Simulation summary

optB88-vdW run on GeSc2S4 (space group R3m) (remark: doubtful: the gap is so narrow that the bands may be inverted) finished: hole conductivity effective mass (directional harmonic mean) = 1.047 m_0
optPBE-vdW run on orthorhombic MgZn3STe3 (space group Amm2, no. 38) finished: hole conductivity effective mass (directional harmonic mean) = 0.236 m_0, G_Hill = 18.26 GPa, Hill-averaged Young's modulus = 47.89 GPa, Poisson's ratio (Voigt–Reuss–Hill average) = 0.311, aggregate compressional wave velocity VP = 3.799 km s⁻¹
LAK run on hexagonal AuIrO2 (space group P6_3/mmc, no. 194) finished: hole conductivity effective mass (directional harmonic mean) = 2.271 m_0
DFT (LDA) run on tetragonal BeSeO4 (space group I-4, no. 82) (remark: doubtful) finished: hole conductivity effective mass (directional harmonic mean) = 2.490 m_0
mTASK run on CuY3N2S2 (space group P-4m2) finished: hole conductivity effective mass (directional harmonic mean) = 1.150 m_0
DFT (LDA) run on monoclinic MgTlInCl4 (space group Cm, no. 8) finished: hole conductivity effective mass (directional harmonic mean) = 1.766 m_0
DFT-r2SCAN run on orthorhombic Cd2HgMgSe4 (space group Pmm2, no. 25) (remark: doubtful) finished: hole conductivity effective mass (directional harmonic mean) = 0.265 m_0
SCAN run on rhombohedral Ca2BiNbO6 (space group R-3, no. 148) finished: hole conductivity effective mass (directional harmonic mean) = 0.517 m_0
DFT-PBEsol run on orthorhombic Al6PSb5 (space group Pmm2, no. 25) finished: hole conductivity effective mass (directional harmonic mean) = 0.279 m_0, G_Hill = 30.97 GPa, Hill-averaged Young's modulus = 78.80 GPa, Poisson's ratio (Voigt–Reuss–Hill average) = 0.272, calculated Vickers hardness (empirical relation) = 4.677 GPa
MVS run on monoclinic SnGe3SeS2Te (space group Pm, no. 6) finished: hole conductivity effective mass (directional harmonic mean) = 0.695 m_0
DFT-PBEsol run on tetragonal Li2Mg2SbP (space group P4mm, no. 99) (remark: doubtful) finished: hole conductivity effective mass (directional harmonic mean) = 0.325 m_0
WC run on rhombohedral ScAlO3 (space group R-3c, no. 167) finished: hole conductivity effective mass (directional harmonic mean) = 0.903 m_0
DFT-r2SCAN run on BaSrZnO2Br2 (space group Cm) (remark: doubtful) finished: hole conductivity effective mass (directional harmonic mean) = 2.270 m_0
r2SCAN+rVV10 run on hexagonal Sr3As2P (space group P-62m, no. 189) finished: hole conductivity effective mass (directional harmonic mean) = 0.583 m_0
DFT-r2SCAN run on triclinic Rb2ScInI4Br2 (space group P-1, no. 2) (remark: doubtful) finished: hole conductivity effective mass (directional harmonic mean) = 0.816 m_0
DFT-PBEsol run on tetragonal Li3Hg2In3Te8 (space group P-4, no. 81) finished: hole conductivity effective mass (directional harmonic mean) = 0.248 m_0, G_Hill = 11.14 GPa, Hill-averaged Young's modulus = 29.64 GPa, C11 = 37.55 GPa, C12 = 23.62 GPa
DFT-r2SCAN run on HgSc2Se4 (space group P-42m) finished: hole conductivity effective mass (directional harmonic mean) = 1.375 m_0
DFT-r2SCAN run on orthorhombic GaTaO4 (space group Cmmm, no. 65) finished: hole conductivity effective mass (directional harmonic mean) = 1.735 m_0
AK13 run on tetragonal K2NaLiTe2 (space group P-4m2, no. 115) finished: hole conductivity effective mass (directional harmonic mean) = 1.578 m_0
TASK run on orthorhombic Na3Li3TePo2 (space group Imm2, no. 44) (remark: doubtful) finished: hole conductivity effective mass (directional harmonic mean) = 0.721 m_0
TASK run on Sr2InO3H (space group I4mm) finished: hole conductivity effective mass (directional harmonic mean) = 0.711 m_0
vdW-DF-cx run on rhombohedral NaAsS2 (space group R-3m, no. 166) (remark: doubtful) finished: hole conductivity effective mass (directional harmonic mean) = 1.005 m_0
r2SCAN+D3(BJ) run on tetragonal LiLa2AuO2Te2 (space group P-4m2, no. 115) finished: hole conductivity effective mass (directional harmonic mean) = 0.427 m_0
DFT-PBEsol run on trigonal SrPbTeO6 (space group P312, no. 149) finished: hole conductivity effective mass (directional harmonic mean) = 4.252 m_0, G_Hill = 38.63 GPa, Hill-averaged Young's modulus = 100.8 GPa, C11 = 186.6 GPa, C12 = 99.72 GPa
DFT-PBEsol run on monoclinic Sr2SeS2 (space group C2/m, no. 12) finished: hole conductivity effective mass (directional harmonic mean) = 0.673 m_0, G_Hill = 16.26 GPa, Hill-averaged Young's modulus = 43.89 GPa, Poisson's ratio (Voigt–Reuss–Hill average) = 0.350, aggregate compressional wave velocity VP = 4.184 km s⁻¹
SCAN run on monoclinic YScAl2N4 (space group P2/m, no. 10) finished: hole conductivity effective mass (directional harmonic mean) = 0.470 m_0
rVV10 run on trigonal HfSn2SSe5 (space group P3m1, no. 156) finished: hole conductivity effective mass (directional harmonic mean) = 0.552 m_0, G_Hill = 19.23 GPa, Hill-averaged Young's modulus = 48.77 GPa, C11 = 102.5 GPa, C12 = 27.36 GPa
DFT-r2SCAN run on ZnIn2SnP4 (space group I-42m) finished: hole conductivity effective mass (directional harmonic mean) = 0.184 m_0
DFT (LDA) run on tetragonal CaTaNO2 (space group P4mm, no. 99) finished: hole conductivity effective mass (directional harmonic mean) = 0.540 m_0
DFT (LDA) run on MgCd3SeTe3 (space group R3m) finished: hole conductivity effective mass (directional harmonic mean) = 0.161 m_0
EV93 run on monoclinic NaHTe (space group C2, no. 5) (remark: doubtful) finished: hole conductivity effective mass (directional harmonic mean) = 1.218 m_0
BLYP run on orthorhombic Sr3SeTe2 (space group Immm, no. 71) finished: hole conductivity effective mass (directional harmonic mean) = 0.402 m_0